Simulation summary

[r2SCAN on r2SCAN+rVV10 geometries] pristine Ru(0001), surface Ru atom (bonded to 9 Ru, and to O of the adsorbate; level with the adsorbate-free surface's top heavy atom; one of 2 alike) beside reacted Cr(CO)6 (split into C4CrO4 (on Ru) and 2 × CO (on Ru)), adsorption density 0.99 nm⁻² (remark: other products may be lower): Bader effective charge of ruthenium in the ground state = 0.14 e, atoms-in-molecules (AIM) charge on Ru with the core vacancy present and its charge counted = -0.15 e
[r2SCAN on r2SCAN+rVV10 geometries] bare RuAl(110) surface, surface Ru atom (bonded to 6 Al and 4 Ru, and to Cl and Al of the adsorbate; 0.1 Å above the adsorbate-free surface's top heavy atom) beside intact adsorbed AlMe2Cl, adsorption density 1.00 nm⁻² (remark: at best metastable, as a reacted form is lower): Bader effective charge of ruthenium in the ground state = -1.71 e, atoms-in-molecules (AIM) charge on Ru with the core vacancy present and its charge counted = -1.51 e